Task: estimate the r²SCAN+rVV10 result for Ba4Bi2O(112) [I4mm] (terminated by half a layer of O, with Bi beneath).
Answer: average surface energy 0.63 J/m2 and mean tensile surface stress averaged over in-plane directions 0.0 N/m

Task: estimate the r2SCAN result for LaIr3Si7(11-23) [R-3c] (La-terminated, with Si beneath and, on the other side, Si-terminated, with Si and 2 Si beneath).
Answer: average surface energy 1.37 J/m2 and mean tensile surface stress averaged over in-plane directions 2.8 N/m

Task: estimate the r2SCAN result for Nb7P4(001) [C2/m] (terminated by half a layer of Nb, with NbP beneath and, on the other side, terminated by half a layer of Nb, with Nb and Nb beneath).
Answer: average surface energy 2.20 J/m2 and mean tensile surface stress averaged over in-plane directions 1.2 N/m

Task: estimate the r2SCAN result for GaCrSnO6(101) [P42nm] (O-terminated, with Cr beneath and, on the other side, O-terminated, with GaO beneath).
Answer: average surface energy 1.05 J/m2 and mean tensile surface stress averaged over in-plane directions -1.7 N/m

Q: What does r2SCAN give for TiCrAs2(0001) [P-3m1] (terminated by 2 Cr, with As beneath and, on the other side, As-terminated, with As and 2 Ti beneath)?
A: The average surface energy is 1.76 J/m2 and the mean tensile surface stress averaged over in-plane directions is 0.1 N/m.

Q: What does r2SCAN give for Cr3Pt(110) [Pm-3n] (Cr-terminated, with Cr and Pt beneath and, on the other side, Cr-terminated, with Pt beneath)?
A: The average surface energy is 2.12 J/m2 and the mean tensile surface stress averaged over in-plane directions is -0.7 N/m.

Task: estimate the r2SCAN result for the (10-10) surface of BaAg5 [P6/mmm] (ending in Ag over 2 Ag and, on the other side, ending in BaAg over Ag).
Answer: average surface energy 0.69 J/m2 and mean tensile surface stress averaged over in-plane directions 0.9 N/m

Q: What does r2SCAN give for the (11-20) surface of V3Mo3Sb2 [R32] (ending in 2 Sb over 2 V and, on the other side, ending in 2 Mo over VMo)?
A: The average surface energy is 2.21 J/m2 and the mean tensile surface stress averaged over in-plane directions is 4.1 N/m.